DFT results

compound; space group; system; functional; result
intermetallic Zr2Ir; No. 140; (101) surface, 6.4 Å thin film; LDA; N(E) within ~0.2 eV of E_F 1.212 states/eV per atom
intermetallic Ir2In3; No. 164; -; PBEsol; "N(E) within ~0.2 eV of E_F 0.600 states/eV per atom; G_H 53.82 GPa; isotropic Young's modulus in the Voigt–Reuss–Hill (VRH) scheme 144.3 GPa; c11 218.0 GPa; c12 121.5 GPa; c13 100.7 GPa"
Ca2CuFeO3S; -; (100) slab, ~8 Å thick, outermost Fe replaced by Mn; PBEsol; "N(E) within ~0.2 eV of E_F 0.264 states/eV per atom; degree of spin polarisation around E_F -27.81 %; maximum local spin moment 3.074 Bohr magnetons"
Ba3Au4; Immm; -; r²SCAN; N(E) within ~0.2 eV of E_F 0.593 states/eV per atom
intermetallic TiTa4Mo5; No. 123; -; r²SCAN; N(E) within ~0.2 eV of E_F 0.895 states/eV per atom
In2GaTe2Se; No. 44; -; HSE06; N(E) within ~0.2 eV of E_F 0.358 states/eV per atom
intermetallic W2Mo; -; (101) slab, thickness ≈ 12 Å, indexed as {310} in the underlying cubic cell, Ta substituted for the outermost W; MGGAC; N(E) within ~0.2 eV of E_F 0.528 states/eV per atom
zirconium gold carbide Zr3AuC; No. 63; (110) surface, 12.9 Å thin film; r²SCAN; N(E) within ~0.2 eV of E_F 0.618 states/eV per atom
FePdAl2; P4/mmm; (110) surface, 4.1 Å film; BEEF-vdW; "N(E) within ~0.2 eV of E_F 0.514 states/eV per atom; degree of spin polarisation around E_F 19.27 %; maximum local spin moment 2.332 Bohr magnetons"
intermetallic Ti2Rh3Cu; No. 164; (10-10) surface, 7.4 Å thin film; PBEsol; N(E) within ~0.2 eV of E_F 0.787 states/eV per atom
magnesium rhodium silicide Mg2Rh3Si; No. 65; (010) surface, 19.0 Å thin film; r2SCAN+SOC; N(E) within ~0.2 eV of E_F 0.297 states/eV per atom
CaLa2Ni2; Cmmm; (100) surface, 6.2 Å film; N12; N(E) within ~0.2 eV of E_F 1.162 states/eV per atom